{"compound": "cuprite red copper oxide", "system": "Cl–vacancy defect pair (ClO–VO), ground-state structure at each charge state q", "method": "DD-r²SCAN", "remark": "the supercell may bias an open shell's anisotropy; not checked against measurements", "(dE_f/dε_∥)_min over orientations, (001) biaxial strain, tension positive, q = 0 [meV/%]": 7, "upper bound over defect orientations of the formation energy change per unit tensile biaxial strain in the (001) plane, defect charge 0 [meV/%]": 53, "strain derivative of the defect formation energy for uniaxial stress along [110] (tensile strain positive), charge state 0, minimum over defect orientations [meV/%]": -40, "strain sensitivity of the defect formation energy under [110] uniaxial tensile stress, signed maximum over orientations (q = 0) [meV/%]": 56}
{"compound": "monoclinic zirconium(IV) oxide", "space_group": "No. 14", "system": "C–Nb defect pair (CO–NbZr), ground-state structure at each charge state q", "method": "r2SCAN", "remark": "the supercell may bias an open shell's anisotropy; not checked against measurements", "rate of change of the formation energy with equibiaxial tensile strain in (001), charge -2, Fermi level at the top of the valence band [meV/%]": -98, "strain derivative of the defect formation energy under uniaxial tension along [100], charge state -2, Fermi level at the VBM [meV/%]": -113}
{"compound": "HfZrO4", "space_group": "Pc", "system": "Ta on Hf's site next to Y on Hf's site, an ordered alloy, in its lowest form at each charge", "method": "DD-r²SCAN", "remark": "the supercell may bias an open shell's anisotropy; not checked against measurements", "rate of change of the formation energy with equibiaxial tensile strain in (001), charge -1, Fermi level at the top of the valence band [meV/%]": -95, "strain derivative of the defect formation energy under uniaxial tension along [100], charge state -1, Fermi level at the VBM [meV/%]": -9}
{"compound": "β-trisilicon tetranitride", "system": "Al–B defect pair (AlSi–BSi), ground-state structure at each charge state q", "method": "r2SCAN", "remark": "the supercell may bias an open shell's anisotropy; not checked against measurements", "rate of change of the formation energy with equibiaxial tensile strain in (001), charge -1, Fermi level at the top of the valence band [meV/%]": 20, "strain derivative of the defect formation energy for uniaxial stress along [100] (tensile strain positive), charge state -1, E_F at the VBM, minimum over defect orientations [meV/%]": -12, "maximum strain derivative of the defect formation energy over orientations, uniaxial tension along [100], charge state -1, Fermi level at the VBM [meV/%]": 29}